| formula | case | theory | remark | result |
|---|---|---|---|---|
| hydroxylated anatase TiO2(001), with 4.7 terminal OH per nm² | C atom (bonded to 3 H and Al; one of 2 alike) of intact adsorbed AlMe2Cl, coverage 0.78 per nm² | HSE06 ΔSCF on r²SCAN+rVV10 geometries | its lab check passed, but had no case like this; the real surface's full reconstruction is left out; at best metastable, as a reacted form is lower | core-level C 1s binding energy (from the vacuum level of the adsorbate-free surface, calibrated to one measured line) 288.39 eV |
| hydroxylated α-cristobalite SiO2(101) (single silanols, 4.9 OH/nm²) | C atom (in C5CrO5; bonded to O and Cr; C-O 1.15 Å, C-Cr 1.89 Å; one of 4 alike) of the adsorbed product of the step Cr(CO)6 → Cr(CO)5* + CO, adsorbed at a surface density of 0.61 × 10¹⁴ per cm² | HSE06 ΔSCF on r²SCAN+rVV10 geometries | its lab check passed, but had no case like this; the product may have lower forms; less sure, as electrons probably drifted into a level that the hole pulls down | core-level C 1s binding energy (from the vacuum level of the adsorbate-free surface, calibrated to one measured line) 292.74 eV |
| amorphous Al2O3 with 7.2 F atoms/nm² | C atom (bonded to 3 H and Si; C-Si 1.87 Å) of intact adsorbed SiMe2(NMe2)2, adsorbed at a surface density of 0.90 × 10¹⁴ per cm² | r²SCAN ΔSCF on r²SCAN+rVV10 geometries | its lab check passed, but had no case like this; one small patch, and a learned potential made the glass; the surface is metastable, as it has a lower form | core-level C 1s binding energy (from the vacuum level of the adsorbate-free surface, calibrated to one measured line) 291.72 eV |
| fluorinated wurtzite ZnO(10-10) slab, 11.9 F per nm² | C atom (in CH3; bonded to 3 H, and to Zn of the surface) of reacted GaMe3 (split into C2H6Ga (on F and O) and CH3 (on Zn)), adsorbed at a surface density of 0.75 × 10¹⁴ per cm² | PBEsol ΔSCF on r²SCAN+rVV10 geometries | its lab check passed, but had no case like this; the surface is metastable, as it has a lower form; other products may be lower | core-level C 1s binding energy (from the vacuum level of the adsorbate-free surface, calibrated to one measured line) 289.93 eV |
| bare Si(111), with adatoms and rest atoms (2×2) | C atom (bonded to H and 2 C, and to Si of the surface; one of 2 alike) of intact adsorbed aniline, coverage 0.65 per nm² | r²SCAN ΔSCF on r²SCAN+rVV10 geometries | the real surface's full reconstruction is left out | core-level C 1s binding energy (from the vacuum level of the adsorbate-free surface, calibrated to one measured line) 289.12 eV |
| β-Si3N4(0001) surface with 6.0 NH2 and 6.0 NH groups per nm² | C atom (in a molecule with no bond to the surface; bonded to 3 H and C; one of 12 alike) of intact adsorbed Hf(OtBu)4, adsorbed at a surface density of 0.67 × 10¹⁴ per cm² | HSE06 ΔSCF on r²SCAN+rVV10 geometries | its lab check passed, but had no case like this | core-level C 1s binding energy (from the vacuum level of the adsorbate-free surface, calibrated to one measured line) 289.36 eV |
| bare diamond(100) with an (2×1) reconstruction of symmetric dimers | C atom (in C2H5O; bonded to 3 H and C) of reacted EtOH (split into C2H5O (on C) and H (on C)), adsorbed at a surface density of 0.99 × 10¹⁴ per cm² | r²SCAN ΔSCF on r²SCAN+rVV10 geometries | other products may be lower | core-level C 1s binding energy (from the vacuum level of the adsorbate-free surface, calibrated to one measured line) 290.38 eV; core-level C 1s binding-energy shift (relative to the substrate's own line) -0.57 eV; initial-state part of the C 1s shift (relative to the substrate's own line) -2.13 eV; final-state (screening) part of the C 1s shift (relative to the substrate's own line) 1.56 eV |
| amorphous HfO2 with 6.7 F atoms/nm² | C atom (bonded to 3 F and C; one of 2 alike) of intact adsorbed hexafluoroacetylacetone (enol), adsorbed at a surface density of 0.84 × 10¹⁴ per cm² | HSE06 ΔSCF on r²SCAN+rVV10 geometries | its lab check passed, but had no case like this; one small patch, and a learned potential made the glass; the surface is metastable, as it has a lower form; a bond of the surface opens | core-level C 1s binding energy (from the vacuum level of the adsorbate-free surface, calibrated to one measured line) 297.82 eV |
| Ru(0001), with a full layer of H in fcc hollows | C atom (bonded to F, and to 3 Ru of the surface) of intact adsorbed CF, coverage 0.99 per nm² | RPBE ΔSCF on r²SCAN+rVV10 geometries | its lab check passed, but had no case like this; at best metastable, as a reacted form is lower; a bond of the surface opens | core-level C 1s binding energy (from the Fermi level, calibrated to one measured line) 285.02 eV |
| clean TiN(100) surface | C atom (in C4H10Al; bonded to 3 H and C; one of 2 alike) of the adsorbed product of the step AlEt3 → AlEt2* + Et*, adsorbed at a surface density of 0.86 × 10¹⁴ per cm² | r²SCAN ΔSCF on r²SCAN+rVV10 geometries | its lab check passed, but had no case like this; the product may have lower forms; the hole is probably overscreened in this small cell | core-level C 1s binding energy (from the Fermi level, calibrated to one measured line) 285.46 eV |
| bare (010) β-Ga2O3 | C atom (bonded to H, O and 2 C) of intact adsorbed iPrOH, adsorbed at a surface density of 0.73 × 10¹⁴ per cm² | PBEsol ΔSCF on r²SCAN+rVV10 geometries | its lab check passed, but had no case like this; the surface is metastable, as it has a lower form | core-level C 1s binding energy (from the vacuum level of the adsorbate-free surface, calibrated to one measured line) 292.62 eV |
| bare Cu(111) | C atom (bonded to 3 H and C; 6.6 Å above the adsorbate-free surface's top heavy atom) of intact adsorbed Si(OEt)4, coverage 0.67 per nm² | r²SCAN ΔSCF on r²SCAN+rVV10 geometries | its lab check passed, but had no case like this; a charge-transfer final state, so the main line may lie higher | core-level C 1s binding energy (from the Fermi level, calibrated to one measured line) 286.55 eV |
| hydroxylated monoclinic ZrO2(-111), with 4.5 bridging OH per nm² | C atom (in C11H19O2; bonded to 4 C; one of 2 alike) of reacted 2,2,6,6-tetramethyl-3,5-heptanedione (enol) (split into C11H19O2 (on Zr) and H (on O)), coverage 0.56 per nm² | HSE06 ΔSCF on r²SCAN+rVV10 geometries | its lab check passed, but had no case like this; other products may be lower | core-level C 1s binding energy (from the vacuum level of the adsorbate-free surface, calibrated to one measured line) 290.25 eV |